Calculated properties

lithium tantalum nitride LiTaN$_{2}$ (space group R-3m, No. 166), (10-14) surface
functional: r2SCAN meta-GGA
surface formation energy: 1.1 J m-2

RhAg$_{12}$Au$_{7}$Zn$_{8}$ intermetallic (space group R3m, No. 160), (01-12) surface
functional: r2SCAN meta-GGA
surface formation energy: 0.9 J m-2

strontium arsenide SrAs (space group Immm, No. 71), (110) surface
functional: r2SCAN meta-GGA
surface formation energy: 0.5 J m-2

CoFe3N4 (space group P-43m), (111) surface
functional: r2SCAN meta-GGA
surface formation energy: 1.4 J m-2

Ba$_{3}$SeSi$_{3}$Sn(130) surface (space group Cc, No. 9)
functional: r2SCAN+rVV10
surface formation energy: 0.7 J m-2

ordered CsNdSe$_{1.5}$S$_{0.5}$(01-12) surface (space group R-3m, No. 166)
functional: r2SCAN+rVV10
surface formation energy: 0.4 J m-2

lanthanum protactinium carbide LaPaC$_{2}$ (space group R-3m, No. 166), (10-14) surface
functional: r2SCAN+rVV10
surface formation energy: 1.0 J m-2

cesium scandium tin telluride CsSc$_{2}$SnTe$_{2}$ (space group P-3m1, No. 164), (01-13) surface
functional: r2SCAN meta-GGA
surface formation energy: 0.4 J m-2